Computed values

[r2SCAN+rVV10] NbSe2 (space group P63/mmc), +3% uniaxial strain parallel to [1-100]: electronic DOS in a window of about ±0.4 eV centered on the Fermi energy = 0.610 states/eV per atom
[hybrid DFT (HSE06)] PbZrO3 (space group R-3c): strong-absorption onset (α = 10 μm⁻¹) = 4.327 eV, reflectance R at λ = 589 nm = 16.13 %, real refractive index (589 nm) = 2.342, k at 589 nm = 0.000, real refractive index (193 nm) = 2.883, k at 193 nm = 1.520 [measured: PbZrO3 (Pbam): refractive index = 2.2 (at 589 nm, greatest principal value)]
[DFT-PBEsol] Ir4Cu (space group I4/m): theoretical VBM–CBM gap = 0.00 eV
[hybrid DFT (HSE06)] Nb2ZnAl3 (space group R-3m): C33 = 325.6 GPa, C44 = 116.4 GPa, ν_H = 0.200, isotropic aggregate V_P = 7.164 km s⁻¹, S-wave velocity of the polycrystalline material = 4.388 km s⁻¹, Debye temperature (elastic) = 579.9 K
[SevenNet-l3i5 (machine-learned potential)] Mn2CoPd3 (space group Cmmm): ΔE_f = -0.13 eV/atom
[DFT-PBEsol] MnRuFeAl (space group F-43m) (remark: not the ground state): magnetization M = 0.51 μ_B/atom
[GFN1-xTB (tight binding)] anatase TiO2, -2% (001) biaxial strain: theoretical min. direct gap = 1.837 eV [measured: unstrained TiO2 (anatase, I41/amd): smallest direct gap = 3.5 eV]
[r2SCAN-L] W2GaC (space group R-3m): ΔE_f = 0.17 eV/atom
[DFT-PBEsol] HgPd2Ag (space group Fm-3m): ΔE_f = -0.18 eV/atom
[DFT (r2SCAN)] Hf5FeZn4 (space group P4/mmm): magnetization M = 0.05 μ_B/atom
[PET-OMat-S (machine-learned potential)] LaRu2In2B (space group P4/mmm): volume per atom = 19.0 Å3/atom
[PET-OMat-S (machine-learned potential)] TaWIrPt5 (space group Amm2): ΔE_f = -0.46 eV/atom
[EAM (force field)] Pt5Ni3 (space group R-3m): volume per atom = 13.3 Å3/atom
[MACE-MPA-0 (machine-learned potential)] TiVNbN3 (space group P3m1): ΔE_f = -1.26 eV/atom
[r2SCANh] Li2HgSiSe3Te (space group P1), P1 order with 50% unlike pairs (remark: doubtful: it includes the strain energy of another functional's geometry): configurational energy (Cm ordering taken as zero) = 6.736 meV/atom
[DFT (r2SCAN)] Fe3CoPtNi5 (space group Pm): volume per atom = 11.5 Å3/atom
[vdW-DF2] HfCoGa2 (space group Cmcm): ΔE_f = -0.28 eV/atom
[DFT (r2SCAN)] Zr2InN (space group P63/mmc), -0.5% uniaxial strain parallel to [0001]: a-axis length = 3.298 angstrom, lattice parameter c = 14.82 angstrom, ρ_calc = 7.405 g/cm³, average distance from each atom to its closest neighbor = 2.483 angstrom, smallest first-neighbour distance of zirconium = 2.274 angstrom, longest Zr–X distance (X = first-shell neighbor) = 2.274 angstrom [measured: unstrained Zr2InN (MAX phase, P63/mmc): a = 3.27, c = 14.83 Å; unstrained Zr2InN (hexagonal, P63/mmc): density = 7.53 g/cm³ (X-ray density)]
[DFT (r2SCAN)] V8CrFe3 (space group C2/m) (remark: doubtful): electronic DOS in a window of about ±0.4 eV centered on the Fermi energy = 0.889 states/eV per atom, spin polarization ratio near the Fermi energy = 25.62 %, maximum atom-resolved spin moment = 1.785 μB
[DFT-PBEsol] Zr5Si2C3 (space group R-3m), on the lattice of Zr5Ga2C3: Hill shear modulus = 101.8 GPa, Hill-averaged Young's modulus = 245.4 GPa, C11 = 278.3 GPa, C12 = 66.34 GPa, C13 = 79.65 GPa, C33 = 244.4 GPa
[MACE-MPA-0 (machine-learned potential)] GdBi2O4Cl (space group P4/mmm), -2% (001) biaxial strain: strain-induced change in total energy = 9.562 meV/atom, mean in-plane stress (negative in compression) = -4.440 GPa
[rMS-RPBEl] Ba3SrGe2O6 (space group P-3m1), -1% (10-10) biaxial strain: direction-averaged hole mass m_h (harmonic mean) = 1.099 m_e
[TM] TaReTe4 (space group Pmmn) (remark: doubtful): direction-averaged hole mass m_h (harmonic mean) = 0.995 m_e
[rVV10] C26H16 (space group P-1), under 1.5 GPa (remark: doubtful: the cell isn't fully relaxed): lowest optical phonon frequency at Γ (imaginary shown as negative) = 56.64 cm⁻¹